First-principles data

We ran r²SCAN+SOC on the (001) surface of Ta2Pd4Au3 in C2/m (16.3 Å film) (remark: doubtful: it includes the strain energy of another functional's geometry) and found that its surface energy is 1.72 J/m2.

We ran PET-OMat-S (machine-learned potential) on the point defect V$_{\mathrm{In}}$ (q = 0) (site 2 of 3) in tetragonal In$_{6}$P$_{2}$As$_{3}$Sb in P$\bar{4}$m2, no. 115 (24 atoms per supercell, pure elements as reference) and found that its formation energy is 1.94 eV.

When a neutral Ba vacancy (next to 4 Cu and 8 Ge) in Ba2CuGe3 in Fmmm (24-atom cell, from the pure elements) is calculated with DFT-HSE06 (remark: doubtful: it includes the strain energy of another functional's geometry), the formation energy is 3.25 eV.

We ran SCAN+rVV10 on ScRh4 in I4/m (remark: doubtful: it includes the strain energy of another functional's geometry) and found that its formation energy is -0.46 eV/atom.

We ran DFT-HSE06 on the point defect As$_{\mathrm{O}}$ (site 1 of 4) in monoclinic barium magnesium oxide (Ba$_{2}$MgO$_{3}$) in C2/c, no. 15 (sublattice concentration 1/12) and found that its calculated gap between filled and empty levels is 0.000 eV.

When triclinic Cu$_{2}$InAlS$_{3}$Se in P1, no. 1 is calculated with DFT-r2SCAN, the volume is 20.5 Å³/atom.

We ran r²SCAN+SOC on In substituting for Bi in tetragonal zircon BiVO4 in I41/amd (1 in 8) and found that its substitution energy is -0.93 eV.

We ran DFT-PBEsol on tetragonal Ga$_{2}$PBi (110) in I$\bar{4}$2d, no. 122 (film thickness 6.2 Å) and found that its surface energy is 0.61 J/m2.

When a sheet of trigonal Na$_{2}$H$_{6}$PtO$_{6}$ in P$\bar{3}$, no. 147 (1-layer slab) is calculated with r²SCAN+rVV10 (remark: doubtful: it includes the strain energy of another functional's geometry), the formation energy is -1.17 eV/atom.

We ran SOGGA on a (100) slab of monoclinic Ir$_{2}$Co intermetallic in C2/m, no. 12 (film thickness 18.6 Å) and found that its magnetic moment is 0.64 μB/atom.

When the point defect F$_{\mathrm{O}}$ (4-fold site) in orthorhombic iron copper oxide (FeCu$_{3}$O$_{6}$) in Cmmm, no. 65 (sublattice concentration 1/18) is calculated with DFT-r2SCAN (remark: not the ground state), the largest spin moment on one atom is 3.969 μB.

We ran r²SCAN+SOC on a (110) slab of cubic CaLaCuGa intermetallic in F$\bar{4}$3m, no. 216 (film thickness 7.7 Å) and found that its density of states within about 0.2 eV of the Fermi level is 0.675 states/eV per atom.